Calculated properties

Within r2SCAN molecular dynamics, a recoiling S atom in WS2 (2H polytype, bonded to 3 W, 150-atom cell at 0 K, at r2SCAN+rVV10's lattice, kicked along [-1 0.24 0.76 0.03], 38° from pointing at a bonded neighbour, on a line that passes 0.9 Å from the S atom 3.0 Å ahead, one trajectory after a recoil of 20.6 eV) is found to have an E_pot(t = 443.43 fs) − E_pot(perfect crystal) of 11.69 eV. A recoiling F atom in AlF3 (α-AlF3 structure, bonded to 2 Al, 176-atom cell at 0 K, kicked about 3° off [10-10], 49° from pointing at a bonded neighbour, on a line that passes 0.3 Å from the F atom 5.0 Å ahead, one trajectory after a recoil of 29.7 eV) was studied in r2SCAN molecular dynamics, where its E_pot(t = 3.24 fs) − E_pot(perfect crystal) equals 1.93 eV, its E_pot(t = 4.55 fs) − E_pot(perfect crystal) equals 3.88 eV, its E_pot(t = 6.56 fs) − E_pot(perfect crystal) equals 7.83 eV, its E_pot(t = 9.47 fs) − E_pot(perfect crystal) equals 13.03 eV, its E_pot(t = 14.13 fs) − E_pot(perfect crystal) equals 10.22 eV and its E_pot(t = 20.36 fs) − E_pot(perfect crystal) equals 11.96 eV. A PKA on the Se sublattice of WSe₂ (2H polytype, bonded to 3 W, 150-atom cell at 0 K, at r2SCAN+rVV10's lattice, kicked along [0.8 -1 0.2 -0.14], 60° from pointing at a bonded neighbour, on a line that passes 1.5 Å from the Se atom 3.0 Å ahead, one trajectory after a recoil of 15.7 eV) was studied in r2SCAN molecular dynamics (remark: may be off, as a trajectory didn't conserve energy well), where its E_pot(t = 697.46 fs) − E_pot(perfect crystal) equals 9.84 eV and its E_pot(t = 1042.46 fs) − E_pot(perfect crystal) equals 8.78 eV. A recoiling Al atom in AlSb (F-43m) (bonded to 4 Sb, 144-atom cell at 0 K, kicked about 3° off [110], 38° from pointing at a bonded neighbour, on a line that passes 0.2 Å from the Al atom 4.4 Å ahead, one trajectory after a recoil of 11.9 eV) was studied in r²SCAN (remark: not checked against measurements), where its maximum potential energy along the trajectory relative to the perfect crystal equals 9.80 eV. Within HSE06 on r2SCAN geometries, a PKA on the Si sublattice of SiC (P6₃mc) (4H polytype, on one of the polytype's inequivalent sites, bonded to 4 C, 192-atom cell at 0 K, kicked along [1 -0.61 -0.39 0.7], 33° from pointing at a bonded neighbour, on a line that passes 0.7 Å from the Si atom 3.0 Å ahead, one trajectory after a recoil of 81 eV) (remark: not checked against measurements) is found to have a maximum potential energy along the trajectory relative to the perfect crystal of 64.83 eV. Within r2SCAN molecular dynamics, a PKA on the Sb sublattice of Sb₂Te₃ (tetradymite structure, bonded to 6 Te, 140-atom cell at 0 K, at r2SCAN+rVV10's lattice, kicked along [-1 0.13 0.87 0.07], 18° from pointing at a bonded neighbour, on a line that passes 0.9 Å from the Te atom 2.8 Å ahead, one trajectory after a recoil of 32.6 eV) is found to have an E_pot(t = 7.58 fs) − E_pot(perfect crystal) of 1.00 eV, an E_pot(t = 10.78 fs) − E_pot(perfect crystal) of 2.57 eV, an E_pot(t = 15.81 fs) − E_pot(perfect crystal) of 7.54 eV, an E_pot(t = 23.96 fs) − E_pot(perfect crystal) of 13.81 eV, an E_pot(t = 33.9 fs) − E_pot(perfect crystal) of 5.17 eV and an E_pot(t = 50.28 fs) − E_pot(perfect crystal) of 6.27 eV. A PKA on the O sublattice of InGaZnO₄ (layered, Ga/Zn-ordered structure, axes b < a < c, bonded to 2 Ga and 2 Zn, 182-atom cell at 0 K, kicked about 3° off the line of one of its bonds, away from that neighbour, 62° from pointing at a bonded neighbour, 102° from the c axis, on a line that passes 1.0 Å from the O atom 4.2 Å ahead, one trajectory after a recoil of 15.7 eV) was studied in r2SCAN molecular dynamics (remark: may be off, as a trajectory didn't conserve energy well; may depend on the k-points and the cell's size), where its E_pot(t = 313.59 fs) − E_pot(perfect crystal) equals 9.63 eV and its E_pot(t = 467.34 fs) − E_pot(perfect crystal) equals 8.56 eV. A PKA on the Al sublattice of AlN (P6₃mc) (wurtzite structure, bonded to 4 N, 192-atom cell at 0 K, kicked about 3° off [0001], 3° from pointing at a bonded neighbour, on a line that passes 0.1 Å from the N atom 1.9 Å ahead, one trajectory after a recoil of 106 eV) was studied in r2SCAN molecular dynamics, where its E_pot(t = 3.28 fs) − E_pot(perfect crystal) equals 26.12 eV, its E_pot(t = 5.07 fs) − E_pot(perfect crystal) equals 38.03 eV, its E_pot(t = 7.03 fs) − E_pot(perfect crystal) equals 17.78 eV, its E_pot(t = 10.82 fs) − E_pot(perfect crystal) equals 54.25 eV, its E_pot(t = 16.02 fs) − E_pot(perfect crystal) equals 40.00 eV and its E_pot(t = 23.92 fs) − E_pot(perfect crystal) equals 44.34 eV. Within r²SCAN, a PKA on the P sublattice of GaP (F4̄3m) (bonded to 4 Ga, 144-atom cell at 0 K, kicked along [1 0.08 0.09], 55° from pointing at a bonded neighbour, on a line that passes 1.4 Å from the Ga atom 4.3 Å ahead, one trajectory after a recoil of 15.7 eV) (remark: not checked against measurements) is found to have a maximum potential energy along the trajectory relative to the perfect crystal of 12.81 eV. Within PBEsol on r2SCAN geometries, a PKA on the Hf sublattice of HfO₂ (monoclinic baddeleyite structure, axes a < b < c, β = 99°, bonded to 7 O, 192-atom cell at 0 K, kicked about 3° off the line of one of its bonds, away from that neighbour, 16° from pointing at a bonded neighbour, 68° from the c axis, on a line that passes 0.6 Å from the O atom 2.1 Å ahead, one trajectory after a recoil of 61.6 eV) (remark: not checked against measurements) is found to have a maximum potential energy along the trajectory relative to the perfect crystal of 40.19 eV. A PKA on the Ga sublattice of InGaAs₂ (CuAu-ordered zinc blende structure, bonded to 4 As, 144-atom cell at 0 K, kicked along [0.32 -1 -0.62], 23° from pointing at a bonded neighbour, on a line that passes 1.0 Å from the As atom 2.3 Å ahead, one trajectory after a recoil of 24.8 eV) was studied in r2SCAN molecular dynamics, where its E_pot(t = 654.65 fs) − E_pot(perfect crystal) equals 13.33 eV, its E_pot(t = 982.46 fs) − E_pot(perfect crystal) equals 11.74 eV and its E_pot(t = 1469.96 fs) − E_pot(perfect crystal) equals 9.47 eV. Within r2SCAN molecular dynamics, a PKA on the In sublattice of InP (F4̄3m) (bonded to 4 P, 144-atom cell at 0 K, kicked along [-1 -0.72 0.65], 11° from pointing at a bonded neighbour, on a line that passes 0.5 Å from the P atom 2.5 Å ahead, one trajectory after a recoil of 17.2 eV) is found to have an E_pot(t = 73.48 fs) − E_pot(perfect crystal) of 9.91 eV, an E_pot(t = 110.25 fs) − E_pot(perfect crystal) of 11.42 eV, an E_pot(t = 166.73 fs) − E_pot(perfect crystal) of 12.65 eV, an E_pot(t = 251.06 fs) − E_pot(perfect crystal) of 13.41 eV, an E_pot(t = 370.88 fs) − E_pot(perfect crystal) of 11.31 eV and an E_pot(t = 557.96 fs) − E_pot(perfect crystal) of 10.15 eV. Within r2SCAN molecular dynamics, a PKA on the N sublattice of Si₂N₂O (sinoite structure, axes c < b < a, bonded to 3 Si, 200-atom cell at 0 K, kicked along [-0.36 -1 0.1], 69° from pointing at a bonded neighbour, on a line that passes 0.2 Å from the O atom 4.1 Å ahead, one trajectory after a recoil of 17.2 eV) is found to have an E_pot(t = 25.71 fs) − E_pot(perfect crystal) of 13.57 eV, an E_pot(t = 40.55 fs) − E_pot(perfect crystal) of 15.17 eV, an E_pot(t = 60.74 fs) − E_pot(perfect crystal) of 15.23 eV, an E_pot(t = 88.81 fs) − E_pot(perfect crystal) of 14.76 eV, an E_pot(t = 130.91 fs) − E_pot(perfect crystal) of 12.90 eV and an E_pot(t = 195.95 fs) − E_pot(perfect crystal) of 12.75 eV. A PKA on the S sublattice of MoS₂ (2H polytype, bonded to 3 Mo, 150-atom cell at 0 K, at r2SCAN+rVV10's lattice, kicked along [-1 0.24 0.76 0.03], 38° from pointing at a bonded neighbour, on a line that passes 0.9 Å from the S atom 3.0 Å ahead, one trajectory after a recoil of 18.8 eV) was studied in PBEsol on r2SCAN geometries (remark: not checked against measurements), where its maximum potential energy along the trajectory relative to the perfect crystal equals 13.79 eV.